Relaxed structures from a DFT study of the reaction O-BH2* + O3 → O-BH(OOOH)* (oxidant's insertion; following O-H* + BH3 → O-BH2* + H2; the grafted B is bonded to one O of the surface) on α-cristobalite SiO2(101) with 4.9 single silanols per nm²

They can include metastable forms and reference structures, such as a clean host or a free molecule. Learned potentials proposed many of the starting structures, and made any amorphous part.

A slab (BH17O64Si32), relaxed in r2SCAN+rVV10 with the first 40 atoms held:
114
Lattice="12.8567 0 0 -2.0524 12.6918 0 0 0 22.5" pbc="T T F"
H 7.08 2.814 6
H 3.353 5.987 6
H -0.375 9.16 6
H 8.755 12.333 6
H 1.73 0.184 6.474
H 10.859 3.357 6.474
H 7.132 6.53 6.474
H 3.405 9.703 6.474
O 5.86 1.102 7.332
O 2.133 4.275 7.332
O 11.262 7.448 7.332
O 7.535 10.621 7.332
Si 6.589 2.542 7.355
Si 2.862 5.715 7.355
Si -0.866 8.888 7.355
Si 8.264 12.061 7.355
Si 2.254 0.295 7.843
O 9.267 0.518 7.774
Si 11.383 3.467 7.843
O 5.539 3.691 7.774
Si 7.656 6.64 7.843
O 1.812 6.864 7.774
Si 3.929 9.813 7.843
O 10.941 10.037 7.774
O 0 2.816 7.898
O 9.129 5.989 7.898
O 5.402 9.162 7.898
O 1.675 12.335 7.898
Si 5.232 0.017 8.345
O 2.383 1.84 8.29
Si 1.505 3.19 8.345
O 11.512 5.013 8.29
Si 10.634 6.363 8.345
O 7.785 8.186 8.29
Si 6.907 9.536 8.345
O 4.058 11.358 8.29
O 7.806 2.577 8.414
O 4.078 5.75 8.414
O 0.351 8.923 8.414
O 9.481 12.096 8.414
Si 9.106 1.72 8.853
O 10.408 2.675 8.864
Si 5.377 4.891 8.854
O 6.68 5.847 8.863
Si 1.651 8.065 8.856
O 2.952 9.021 8.863
Si 10.779 11.238 8.854
O -0.774 12.192 8.864
O 5.254 0.66 9.821
O 1.528 3.832 9.822
O 10.663 7.005 9.822
O 6.901 10.178 9.825
O 5.187 4.31 10.35
O 8.919 1.156 10.357
O 1.463 7.501 10.359
O 10.578 10.674 10.355
O 0.074 2.167 11.236
O 9.181 5.354 11.223
O 1.744 11.683 11.233
Si 4.572 0.413 11.256
Si 0.853 3.588 11.262
Si 9.978 6.765 11.257
O 5.458 8.525 11.272
Si 6.249 9.938 11.279
O 3.551 1.618 11.586
O -0.167 4.795 11.59
O 8.969 7.98 11.578
O 5.239 11.151 11.634
Si 9.394 1.38 11.891
Si 5.652 4.524 11.888
Si 1.924 7.703 11.901
Si 11.051 10.876 11.892
O 10.86 0.769 12.15
O 7.127 3.923 12.14
O -0.33 10.271 12.121
O 3.394 7.097 12.157
O 9.509 2.946 12.264
O 5.764 6.09 12.255
O 2.037 9.269 12.288
O -1.686 12.441 12.278
O 5.733 0.441 12.383
Si 12.41 1.138 12.383
O 2.012 3.61 12.391
Si 8.67 4.321 12.371
O 11.131 6.773 12.391
Si 4.941 7.472 12.401
O 7.43 9.963 12.38
Si 1.212 10.651 12.373
Si 3.329 2.736 12.741
Si -0.402 5.911 12.744
Si 8.738 9.086 12.742
Si 5.016 12.303 12.747
O 8.335 0.604 12.842
O 4.603 3.728 12.831
O 0.864 6.913 12.835
O 10.01 10.082 12.841
O -0.215 1.837 13.838
O 8.895 5.022 13.826
O 1.416 11.364 13.828
O 5.162 8.122 13.873
O 2.98 1.996 14.149
O 8.389 8.339 14.145
H 0.689 1.796 14.179
H 9.797 4.976 14.173
O -0.751 5.176 14.155
H 6.072 8.149 14.2
H 2.287 11.259 14.229
O 4.667 11.615 14.189
H 3.309 1.098 14.271
H -0.398 4.29 14.295
H 8.715 7.439 14.264
H 6.537 10.729 14.988
B 5.355 10.883 15.105
H 4.737 10.445 16.029

A slab (BH17O64Si32), relaxed in r2SCAN+rVV10 with the first 40 atoms held:
114
Lattice="12.8567 0 0 -2.0524 12.6918 0 0 0 22.5" pbc="T T F"
H 7.08 2.814 6
H 3.353 5.987 6
H -0.375 9.16 6
H 8.755 12.333 6
H 1.73 0.184 6.474
H 10.859 3.357 6.474
H 7.132 6.53 6.474
H 3.405 9.703 6.474
O 5.86 1.102 7.332
O 2.133 4.275 7.332
O 11.262 7.448 7.332
O 7.535 10.621 7.332
Si 6.589 2.542 7.355
Si 2.862 5.715 7.355
Si -0.866 8.888 7.355
Si 8.264 12.061 7.355
Si 2.254 0.295 7.843
O 9.267 0.518 7.774
Si 11.383 3.467 7.843
O 5.539 3.691 7.774
Si 7.656 6.64 7.843
O 1.812 6.864 7.774
Si 3.929 9.813 7.843
O 10.941 10.037 7.774
O 0 2.816 7.898
O 9.129 5.989 7.898
O 5.402 9.162 7.898
O 1.675 12.335 7.898
Si 5.232 0.017 8.345
O 2.383 1.84 8.29
Si 1.505 3.19 8.345
O 11.512 5.013 8.29
Si 10.634 6.363 8.345
O 7.785 8.186 8.29
Si 6.907 9.536 8.345
O 4.058 11.358 8.29
O 7.806 2.577 8.414
O 4.078 5.75 8.414
O 0.351 8.923 8.414
O 9.481 12.096 8.414
Si 9.108 1.721 8.848
O 10.408 2.678 8.863
Si 5.378 4.892 8.855
O 6.68 5.847 8.863
Si 1.65 8.066 8.855
O 2.953 9.02 8.864
Si 10.775 11.237 8.85
O -0.774 12.188 8.865
O 5.27 0.622 9.844
O 1.529 3.827 9.825
O 10.663 7.009 9.82
O 6.924 10.168 9.827
O 8.931 1.15 10.346
O 10.528 10.669 10.34
O 5.187 4.321 10.356
O 1.452 7.512 10.362
O 0.094 2.14 11.237
O 9.185 5.349 11.213
O 1.717 11.667 11.239
Si 4.593 0.37 11.284
Si 0.866 3.565 11.268
Si 9.982 6.758 11.255
O 5.467 8.513 11.257
Si 6.261 9.925 11.273
O 3.596 1.598 11.608
O -0.16 4.764 11.608
O 8.968 7.964 11.592
O 5.255 11.145 11.603
Si 9.404 1.381 11.877
Si 5.658 4.527 11.894
Si 1.915 7.699 11.905
Si 11.03 10.849 11.867
O -0.358 10.204 12.018
O 10.867 0.758 12.142
O 7.135 3.925 12.135
O 3.391 7.097 12.136
O 9.527 2.947 12.245
O 5.762 6.091 12.278
O 2.014 9.258 12.329
O -1.678 12.408 12.268
O 5.724 0.34 12.448
Si 12.421 1.109 12.379
O 2.031 3.584 12.39
Si 8.68 4.315 12.362
O 11.139 6.756 12.386
Si 4.935 7.473 12.389
O 7.422 9.942 12.395
Si 1.158 10.627 12.353
Si -0.4 5.891 12.748
O 8.323 0.63 12.81
Si 3.352 2.72 12.751
O 4.616 3.726 12.84
O 0.87 6.89 12.838
Si 8.734 9.07 12.755
O 10.004 10.069 12.843
Si 5.06 12.26 12.758
O -0.202 1.798 13.837
O 8.908 5.012 13.819
O 1.271 11.367 13.802
O 5.124 8.152 13.857
H 0.701 1.753 14.179
O 3.007 1.986 14.163
H 9.81 4.961 14.167
O -0.756 5.173 14.165
H 6.024 8.188 14.207
O 8.393 8.332 14.162
O 5.026 11.524 14.194
H 3.334 1.086 14.276
H -0.386 4.299 14.327
H 8.715 7.432 14.284
H 1.887 10.969 14.43
H 3.376 10.261 14.971
B 4.533 10.595 15.032
H 5.23 10.172 15.905

A slab (BH17O64Si32), relaxed in r2SCAN+rVV10 with the first 40 atoms held:
114
Lattice="12.8567 0 0 -2.0524 12.6918 0 0 0 22.5" pbc="T T F"
H 7.08 2.814 6
H 3.353 5.987 6
H -0.375 9.16 6
H 8.755 12.333 6
H 1.73 0.184 6.474
H 10.859 3.357 6.474
H 7.132 6.53 6.474
H 3.405 9.703 6.474
O 5.86 1.102 7.332
O 2.133 4.275 7.332
O 11.262 7.448 7.332
O 7.535 10.621 7.332
Si 6.589 2.542 7.355
Si 2.862 5.715 7.355
Si -0.866 8.888 7.355
Si 8.264 12.061 7.355
Si 2.254 0.294 7.843
O 9.266 0.518 7.774
Si 11.383 3.467 7.843
O 5.539 3.691 7.774
Si 7.656 6.64 7.843
O 1.812 6.864 7.774
Si 3.929 9.813 7.843
O 10.942 10.037 7.774
O 0 2.816 7.898
O 9.129 5.989 7.898
O 5.402 9.162 7.898
O 1.675 12.335 7.898
Si 5.232 0.017 8.345
O 2.383 1.84 8.29
Si 1.505 3.19 8.345
O 11.512 5.013 8.29
Si 10.634 6.363 8.345
O 7.785 8.186 8.29
Si 6.907 9.536 8.345
O 4.058 11.358 8.29
O 7.806 2.577 8.414
O 4.078 5.75 8.414
O 0.351 8.923 8.414
O 9.48 12.096 8.414
Si 10.777 11.238 8.85
Si 9.106 1.719 8.853
O 10.407 2.675 8.863
Si 5.378 4.893 8.853
O 6.68 5.848 8.863
Si 1.651 8.064 8.853
O 2.951 9.022 8.864
O -0.774 12.19 8.865
O 5.247 0.648 9.831
O 1.524 3.826 9.827
O 10.658 7.007 9.823
O 6.925 10.183 9.821
O 10.56 10.657 10.341
O 8.923 1.143 10.35
O 5.192 4.323 10.353
O 1.465 7.488 10.351
O 9.206 5.343 11.238
O 5.467 8.525 11.233
Si 4.593 0.423 11.286
O 0.081 2.161 11.254
Si 0.858 3.582 11.272
Si 9.987 6.761 11.264
Si 6.255 9.94 11.264
O 1.735 11.707 11.271
O 3.589 1.641 11.624
O -0.159 4.79 11.608
O 8.968 7.966 11.599
O 5.241 11.146 11.608
Si 9.401 1.355 11.885
Si 5.676 4.542 11.885
Si 1.94 7.695 11.886
Si 11.051 10.856 11.869
O 10.871 0.74 12.132
O 7.144 3.925 12.13
O 3.413 7.094 12.135
O -0.336 10.221 12.068
O -1.665 12.417 12.248
O 9.524 2.923 12.253
O 5.797 6.109 12.254
O 2.047 9.264 12.259
Si 1.196 10.626 12.346
O 5.755 0.433 12.408
Si 12.419 1.108 12.381
O 2.019 3.609 12.4
Si 8.691 4.299 12.374
O 11.149 6.783 12.391
Si 4.959 7.483 12.374
O 7.419 9.954 12.387
Si -0.388 5.92 12.749
Si 8.734 9.087 12.747
O 8.344 0.583 12.831
Si 3.354 2.772 12.763
O 4.622 3.77 12.839
O 0.888 6.911 12.833
O 10.012 10.078 12.834
Si 5.03 12.265 12.765
O 8.914 4.977 13.839
O 5.179 8.171 13.834
O 1.376 11.329 13.808
O -0.21 1.765 13.853
H 0.688 1.707 14.203
O 3.005 2.093 14.199
H 9.81 4.914 14.194
O -0.742 5.22 14.175
H 6.078 8.128 14.186
O 8.379 8.372 14.165
O 4.752 11.561 14.199
H 4.972 10.629 14.301
H -0.283 4.407 14.407
H 8.788 7.522 14.356
H 3.582 1.403 14.54
B 2.067 11.019 14.936
H 2.55 9.933 15.069
H 2.103 11.848 15.8

A slab (BH17O64Si32), relaxed in r2SCAN+rVV10 with the first 40 atoms held:
114
Lattice="12.8567 0 0 -2.0524 12.6918 0 0 0 25" pbc="T T F"
H 7.08 2.814 6
H 3.353 5.987 6
H -0.375 9.16 6
H 8.755 12.333 6
H 1.73 0.184 6.474
H 10.859 3.357 6.474
H 7.132 6.53 6.474
H 3.405 9.703 6.474
O 5.86 1.102 7.332
O 2.133 4.275 7.332
O 11.262 7.448 7.332
O 7.535 10.621 7.332
Si 6.589 2.542 7.355
Si 2.862 5.715 7.355
Si -0.866 8.888 7.355
Si 8.264 12.061 7.355
Si 2.254 0.295 7.843
O 9.267 0.518 7.774
Si 11.383 3.467 7.843
O 5.539 3.691 7.774
Si 7.656 6.64 7.843
O 1.812 6.864 7.774
Si 3.929 9.813 7.843
O 10.941 10.037 7.774
O 0 2.816 7.898
O 9.129 5.989 7.898
O 5.402 9.162 7.898
O 1.675 12.335 7.898
Si 5.232 0.017 8.345
O 2.383 1.84 8.29
Si 1.505 3.19 8.345
O 11.512 5.013 8.29
Si 10.634 6.363 8.345
O 7.785 8.186 8.29
Si 6.907 9.536 8.345
O 4.058 11.358 8.29
O 7.806 2.577 8.414
O 4.078 5.75 8.414
O 0.351 8.923 8.414
O 9.481 12.096 8.414
Si 9.106 1.72 8.853
O 10.408 2.676 8.863
Si 5.378 4.893 8.853
O 6.681 5.847 8.863
Si 1.65 8.065 8.853
O 2.952 9.021 8.864
Si 10.777 11.238 8.85
O -0.774 12.19 8.865
O 5.247 0.647 9.831
O 1.527 3.825 9.827
O 10.661 7.006 9.822
O 6.926 10.18 9.822
O 10.557 10.661 10.343
O 8.922 1.15 10.353
O 5.19 4.327 10.355
O 1.46 7.492 10.353
O 0.086 2.146 11.243
O 9.21 5.33 11.225
O 5.467 8.513 11.227
Si 4.591 0.41 11.283
Si 0.859 3.57 11.268
Si 9.988 6.751 11.26
Si 6.255 9.929 11.263
O 1.738 11.689 11.258
O 3.582 1.622 11.627
O -0.166 4.773 11.604
O 8.963 7.951 11.594
O 5.238 11.134 11.606
Si 9.394 1.356 11.891
Si 5.669 4.539 11.889
Si 1.929 7.688 11.892
Si 11.042 10.851 11.875
O 10.866 0.746 12.136
O 7.14 3.928 12.13
O 3.406 7.093 12.135
O -0.342 10.222 12.072
O 9.512 2.921 12.273
O 5.784 6.103 12.271
O 2.033 9.254 12.281
Si 1.19 10.623 12.346
O -1.679 12.411 12.269
O 5.752 0.417 12.407
Si 12.415 1.109 12.381
O 2.017 3.598 12.398
Si 8.687 4.302 12.372
O 11.147 6.77 12.389
Si 4.95 7.481 12.374
O 7.417 9.939 12.388
Si -0.394 5.9 12.747
Si 8.731 9.068 12.746
O 8.338 0.574 12.831
Si 3.349 2.757 12.763
O 4.619 3.755 12.837
O 0.882 6.892 12.832
O 10.005 10.062 12.834
Si 5.027 12.252 12.765
O -0.211 1.79 13.843
O 8.908 5.006 13.827
O 5.165 8.186 13.828
O 1.373 11.351 13.795
H 0.688 1.733 14.194
O 2.998 2.078 14.199
H 9.804 4.946 14.185
O -0.748 5.187 14.167
H 6.063 8.147 14.184
O 8.382 8.338 14.158
O 4.758 11.541 14.197
H -0.352 4.328 14.348
H 8.727 7.449 14.297
H 4.936 10.597 14.276
H 3.551 1.361 14.523
B 2.061 11.081 14.934
H 2.526 9.994 15.119
H 2.113 11.95 15.759

A slab (BH17O67Si32, net moment 2 μB), relaxed in r2SCAN+rVV10 with the first 40 atoms held:
117
Lattice="12.8567 0 0 -2.0524 12.6918 0 0 0 25" pbc="T T F"
H 7.08 2.814 6
H 3.353 5.987 6
H -0.375 9.16 6
H 8.755 12.333 6
H 1.73 0.184 6.474
H 10.859 3.357 6.474
H 7.132 6.53 6.474
H 3.405 9.703 6.474
O 5.86 1.102 7.332
O 2.133 4.275 7.332
O 11.262 7.448 7.332
O 7.535 10.621 7.332
Si 6.589 2.542 7.355
Si 2.862 5.715 7.355
Si -0.866 8.888 7.355
Si 8.264 12.061 7.355
Si 2.254 0.295 7.843
O 9.267 0.518 7.774
Si 11.383 3.467 7.843
O 5.539 3.691 7.774
Si 7.656 6.64 7.843
O 1.812 6.864 7.774
Si 3.929 9.813 7.843
O 10.941 10.037 7.774
O 0 2.816 7.898
O 9.129 5.989 7.898
O 5.402 9.162 7.898
O 1.675 12.335 7.898
Si 5.232 0.017 8.345
O 2.383 1.84 8.29
Si 1.505 3.19 8.345
O 11.512 5.013 8.29
Si 10.634 6.363 8.345
O 7.785 8.186 8.29
Si 6.907 9.536 8.345
O 4.058 11.358 8.29
O 7.806 2.577 8.414
O 4.078 5.75 8.414
O 0.351 8.923 8.414
O 9.481 12.096 8.414
Si 1.648 8.062 8.848
Si 10.776 11.238 8.848
Si 9.109 1.721 8.851
O 10.409 2.677 8.862
Si 5.379 4.892 8.853
O 6.679 5.849 8.862
O 2.948 9.024 8.867
O -0.77 12.186 8.867
O 5.229 0.632 9.84
O 1.542 3.838 9.819
O 10.68 7.021 9.814
O 6.908 10.166 9.833
O 5.204 4.303 10.347
O 1.441 7.465 10.334
O 10.546 10.67 10.342
O 8.943 1.152 10.352
O 0.186 2.108 11.236
O 9.234 5.339 11.198
Si 4.638 0.433 11.323
Si 0.904 3.56 11.269
Si 10.017 6.754 11.254
O 5.487 8.542 11.322
Si 6.293 9.944 11.309
O 1.805 11.696 11.391
O -0.162 4.722 11.617
O 8.999 7.95 11.606
O 3.613 1.62 11.694
O 5.313 11.17 11.683
Si 9.465 1.379 11.87
Si 5.717 4.531 11.869
Si 1.959 7.618 11.858
Si 11.068 10.833 11.862
O 3.433 7.008 12.038
O -0.313 10.176 11.986
O 10.935 0.749 12.089
O 7.188 3.906 12.093
O 9.596 2.947 12.234
O 5.844 6.099 12.217
Si 8.729 4.303 12.343
O 2.067 9.19 12.25
Si 1.207 10.533 12.321
O -1.616 12.382 12.287
O 5.829 0.466 12.408
Si 12.482 1.09 12.372
O 2.07 3.626 12.384
O 11.184 6.753 12.375
Si 4.953 7.438 12.388
O 7.486 9.946 12.398
Si -0.374 5.866 12.746
O 8.423 0.634 12.845
Si 3.391 2.793 12.804
O 4.679 3.766 12.845
O 0.92 6.835 12.817
Si 8.782 9.057 12.771
O 10.065 10.046 12.848
Si 5.109 12.316 12.808
O -0.171 1.778 13.833
O 8.934 5.006 13.8
O 4.999 8.005 13.897
O 1.27 11.058 13.895
H 0.719 1.735 14.209
H 9.827 4.954 14.167
O -0.739 5.18 14.176
O 8.477 8.335 14.188
O 4.888 11.605 14.24
O 3.02 2.178 14.253
H 8.692 7.4 14.273
H 5.83 8.329 14.259
H -0.337 4.328 14.378
H 3.658 1.635 14.748
B 1.875 11.907 14.655
H 4.404 12.098 14.914
O 4.476 0.048 15.371
O 2.1 8.316 15.353
O 0.914 8.343 15.567
H -0.98 12.309 15.668
H 1.596 0.002 16.029

A slab (BH17O67Si32), relaxed in r2SCAN+rVV10 with the first 40 atoms held:
117
Lattice="12.8567 0 0 -2.0524 12.6918 0 0 0 25" pbc="T T F"
H 7.08 2.814 6
H 3.353 5.987 6
H -0.375 9.16 6
H 8.755 12.333 6
H 1.73 0.184 6.474
H 10.859 3.357 6.474
H 7.132 6.53 6.474
H 3.405 9.703 6.474
O 5.86 1.102 7.332
O 2.133 4.275 7.332
O 11.262 7.448 7.332
O 7.535 10.621 7.332
Si 6.589 2.542 7.355
Si 2.862 5.715 7.355
Si -0.866 8.888 7.355
Si 8.264 12.061 7.355
Si 2.254 0.295 7.843
O 9.267 0.518 7.774
Si 11.383 3.467 7.843
O 5.539 3.691 7.774
Si 7.656 6.64 7.843
O 1.812 6.864 7.774
Si 3.929 9.813 7.843
O 10.941 10.037 7.774
O 0 2.816 7.898
O 9.129 5.989 7.898
O 5.402 9.162 7.898
O 1.675 12.335 7.898
Si 5.232 0.017 8.345
O 2.383 1.84 8.29
Si 1.505 3.19 8.345
O 11.512 5.013 8.29
Si 10.634 6.363 8.345
O 7.785 8.186 8.29
Si 6.907 9.536 8.345
O 4.058 11.358 8.29
O 7.806 2.577 8.414
O 4.078 5.75 8.414
O 0.351 8.923 8.414
O 9.481 12.096 8.414
Si 10.774 11.237 8.847
Si 9.108 1.719 8.852
O 10.408 2.677 8.862
Si 5.379 4.893 8.854
O 6.681 5.848 8.863
Si 1.65 8.066 8.854
O 2.952 9.021 8.864
O -0.775 12.187 8.866
O 5.25 0.627 9.842
O 1.527 3.827 9.826
O 10.666 7.01 9.82
O 6.932 10.181 9.821
O 10.525 10.649 10.329
O 8.936 1.148 10.352
O 5.196 4.332 10.359
O 1.457 7.499 10.356
O 0.104 2.141 11.25
O 9.215 5.336 11.22
O 5.476 8.519 11.23
Si 4.608 0.398 11.304
Si 0.868 3.569 11.271
Si 9.995 6.754 11.258
Si 6.265 9.935 11.263
O 1.731 11.694 11.297
O 3.613 1.628 11.639
O -0.16 4.767 11.614
O 8.97 7.953 11.597
O 5.252 11.141 11.605
Si 11.045 10.829 11.847
Si 9.412 1.362 11.887
Si 5.681 4.548 11.891
Si 1.932 7.694 11.893
O -0.345 10.175 11.989
O 10.882 0.746 12.141
O 7.151 3.935 12.133
O 3.41 7.094 12.122
O -1.661 12.39 12.233
O 9.533 2.93 12.259
O 5.793 6.113 12.274
O 2.034 9.254 12.303
O 5.765 0.394 12.433
Si 12.438 1.089 12.374
O 2.031 3.6 12.395
Si 8.7 4.306 12.368
O 11.155 6.771 12.385
Si 4.952 7.487 12.37
O 7.429 9.942 12.386
Si 1.164 10.613 12.36
Si -0.388 5.903 12.749
Si 8.74 9.07 12.749
O 8.351 0.598 12.829
Si 3.366 2.766 12.764
O 4.631 3.768 12.845
O 0.892 6.888 12.835
O 10.018 10.061 12.837
Si 5.061 12.249 12.779
O 8.927 5.006 13.824
O 5.143 8.195 13.828
O 1.245 11.291 13.82
O -0.171 1.734 13.85
H 0.744 1.72 14.164
O 3.006 2.093 14.203
H 9.827 4.951 14.175
O -0.753 5.204 14.175
H 6.04 8.181 14.188
O 8.395 8.346 14.164
H 4.87 10.569 14.237
O 4.91 11.531 14.22
H 8.733 7.454 14.303
H -0.316 4.376 14.397
H 3.588 1.408 14.543
B 1.49 10.878 15.13
O -1.256 11.654 15.173
H 2.001 9.709 15.29
H 2.578 11.344 15.645
O 10.653 11.47 15.873
O 0.543 11.005 16.118

A slab (BH17O67Si32), relaxed in r2SCAN+rVV10 with the first 40 atoms held:
117
Lattice="12.8567 0 0 -2.0524 12.6918 0 0 0 25" pbc="T T F"
H 7.08 2.814 6
H 3.353 5.987 6
H -0.375 9.16 6
H 8.755 12.333 6
H 1.73 0.184 6.474
H 10.859 3.357 6.474
H 7.132 6.53 6.474
H 3.405 9.703 6.474
O 5.86 1.102 7.332
O 2.133 4.275 7.332
O 11.262 7.448 7.332
O 7.535 10.621 7.332
Si 6.589 2.542 7.355
Si 2.862 5.715 7.355
Si -0.866 8.888 7.355
Si 8.264 12.061 7.355
Si 2.254 0.294 7.843
O 9.266 0.518 7.774
Si 11.383 3.467 7.843
O 5.539 3.691 7.774
Si 7.656 6.64 7.843
O 1.812 6.864 7.774
Si 3.929 9.813 7.843
O 10.942 10.037 7.774
O 0 2.816 7.898
O 9.129 5.989 7.898
O 5.402 9.162 7.898
O 1.675 12.335 7.898
Si 5.232 0.017 8.345
O 2.383 1.84 8.29
Si 1.505 3.19 8.345
O 11.512 5.013 8.29
Si 10.634 6.363 8.345
O 7.785 8.186 8.29
Si 6.907 9.536 8.345
O 4.058 11.358 8.29
O 7.806 2.577 8.414
O 4.078 5.75 8.414
O 0.351 8.923 8.414
O 9.48 12.096 8.414
Si 10.777 11.237 8.849
Si 9.105 1.718 8.853
O 10.408 2.674 8.864
Si 5.38 4.893 8.852
O 6.68 5.85 8.863
Si 1.651 8.065 8.852
O 2.952 9.023 8.864
O -0.775 12.191 8.865
O 5.255 0.652 9.829
O 1.508 3.818 9.834
O 10.658 7.012 9.818
O 6.926 10.183 9.821
O 8.911 1.139 10.347
O 10.563 10.648 10.337
O 5.2 4.324 10.354
O 1.473 7.49 10.352
O 9.217 5.338 11.233
O 5.467 8.525 11.235
Si 4.596 0.422 11.278
O 0.076 2.174 11.297
Si 0.856 3.592 11.292
Si 9.987 6.762 11.258
Si 6.257 9.939 11.264
O 1.729 11.712 11.254
O 3.592 1.64 11.615
O -0.142 4.81 11.643
O 8.959 7.962 11.59
O 5.241 11.145 11.607
Si 9.398 1.347 11.878
Si 5.689 4.545 11.883
Si 1.947 7.708 11.886
Si 11.053 10.85 11.865
O 10.863 0.715 12.107
O 7.157 3.93 12.134
O 3.416 7.098 12.148
O -0.331 10.219 12.068
O 9.531 2.913 12.245
O 2.064 9.28 12.248
O -1.664 12.413 12.235
O 5.801 6.111 12.255
Si 1.199 10.633 12.335
O 5.75 0.427 12.409
Si 12.404 1.093 12.392
O 2.035 3.612 12.405
Si 8.709 4.294 12.372
O 11.146 6.797 12.383
Si 4.963 7.484 12.378
O 7.42 9.952 12.388
Si 8.735 9.081 12.741
O 8.34 0.583 12.831
Si 3.369 2.77 12.752
O 4.636 3.769 12.835
Si -0.386 5.954 12.771
O 0.888 6.949 12.839
O 10.014 10.069 12.829
Si 5.028 12.263 12.765
O 8.944 4.972 13.835
O 5.191 8.171 13.839
O 1.386 11.347 13.793
O 12.577 1.697 13.887
H 0.615 1.726 14.245
O 3.045 2.093 14.199
H 9.844 4.91 14.184
O -0.761 5.307 14.209
H 6.096 8.134 14.179
O 8.381 8.361 14.158
O 4.746 11.555 14.197
H 8.786 7.506 14.339
H 4.981 10.626 14.299
H 3.568 1.335 14.478
H -0.134 4.71 14.641
B 2.074 11.035 14.922
O 2.462 5.189 14.974
H 2.539 9.941 15.066
H 2.125 11.87 15.78
O 1.097 3.788 15.887
O 2.243 4.341 15.874

A slab (BH17O67Si32), relaxed in r2SCAN+rVV10 with the first 40 atoms held:
117
Lattice="12.8567 0 0 -2.0524 12.6918 0 0 0 25" pbc="T T F"
H 7.08 2.814 6
H 3.353 5.987 6
H -0.375 9.16 6
H 8.755 12.333 6
H 1.73 0.184 6.474
H 10.859 3.357 6.474
H 7.132 6.53 6.474
H 3.405 9.703 6.474
O 5.86 1.102 7.332
O 2.133 4.275 7.332
O 11.262 7.448 7.332
O 7.535 10.621 7.332
Si 6.589 2.542 7.355
Si 2.862 5.715 7.355
Si -0.866 8.888 7.355
Si 8.264 12.061 7.355
Si 2.254 0.295 7.843
O 9.267 0.518 7.774
Si 11.383 3.467 7.843
O 5.539 3.691 7.774
Si 7.656 6.64 7.843
O 1.812 6.864 7.774
Si 3.929 9.813 7.843
O 10.941 10.037 7.774
O 0 2.816 7.898
O 9.129 5.989 7.898
O 5.402 9.162 7.898
O 1.675 12.335 7.898
Si 5.232 0.017 8.345
O 2.383 1.84 8.29
Si 1.505 3.19 8.345
O 11.512 5.013 8.29
Si 10.634 6.363 8.345
O 7.785 8.186 8.29
Si 6.907 9.536 8.345
O 4.058 11.358 8.29
O 7.806 2.577 8.414
O 4.078 5.75 8.414
O 0.351 8.923 8.414
O 9.481 12.096 8.414
Si 10.774 11.237 8.849
Si 9.109 1.721 8.851
O 10.408 2.678 8.863
Si 5.378 4.893 8.856
O 6.681 5.847 8.863
Si 1.65 8.065 8.854
O 2.952 9.021 8.864
O -0.773 12.185 8.866
O 5.241 0.627 9.846
O 1.529 3.831 9.821
O 10.671 7.009 9.82
O 6.939 10.175 9.823
O 10.516 10.66 10.334
O 8.939 1.154 10.353
O 5.19 4.331 10.36
O 1.459 7.499 10.357
O 0.13 2.117 11.235
O 9.222 5.318 11.204
O 5.484 8.486 11.212
Si 4.595 0.377 11.304
Si 0.879 3.555 11.267
Si 10 6.737 11.255
Si 6.274 9.899 11.26
O 1.739 11.657 11.267
O -0.166 4.739 11.611
O 8.968 7.93 11.594
O 5.254 11.101 11.61
O 3.602 1.588 11.685
Si 9.424 1.365 11.884
Si 5.674 4.527 11.896
Si 1.927 7.677 11.898
Si 11.027 10.826 11.858
O -0.362 10.167 11.986
O 10.893 0.754 12.138
O 7.152 3.924 12.117
O 3.41 7.093 12.129
O 9.53 2.926 12.278
O 5.785 6.091 12.293
O 2.018 9.238 12.318
Si 1.146 10.593 12.332
O -1.669 12.378 12.268
O 5.761 0.343 12.43
Si 12.451 1.092 12.381
O 2.048 3.599 12.377
Si 8.696 4.304 12.362
O 11.157 6.749 12.385
Si 4.955 7.472 12.369
O 7.426 9.912 12.393
Si -0.389 5.871 12.749
Si 5.076 12.235 12.748
O 8.359 0.582 12.815
Si 3.358 2.746 12.801
O 4.641 3.733 12.849
O 0.89 6.86 12.831
Si 8.739 9.038 12.753
O 10.008 10.038 12.837
O -0.163 1.777 13.837
O 8.914 5.026 13.809
O 5.165 8.208 13.812
O 1.206 11.308 13.786
H 0.746 1.752 14.173
O 2.956 2.13 14.238
H 9.806 4.958 14.177
O -0.749 5.166 14.17
H 6.057 8.147 14.183
O 8.392 8.301 14.161
H 4.965 10.554 14.239
O 4.939 11.519 14.213
H 8.703 7.395 14.275
H -0.361 4.303 14.353
H 3.498 1.466 14.696
B 1.99 11.338 14.888
H 2.553 10.395 15.34
O 2.064 12.579 15.478
H 4.61 12.584 15.704
O 6.182 0.554 16.248
O 3.001 12.54 16.634
